Calculated properties

Calculations on Ti(CH3)Cl adsorbed on the Si/Ti-terminated Ti5Si3(0001) surface with rev-vdW-DF2 (remark: the program warned about an electronic state) yield a d_min(Ti–Si), adsorbate Ti to surface Si of 2.57 Å, a shortest Ti-Ti bond length at the adsorbate/surface interface of 2.61 Å, a d_min(C–Ti), adsorbate C to surface Ti of 2.37 Å, a d_min(Cl–Ti), adsorbate Cl to surface Ti of 2.50 Å, a Ti-C bond length of the adsorbed species of 2.18 Å and a maximum C-H bond length within the adsorbate of 1.12 Å.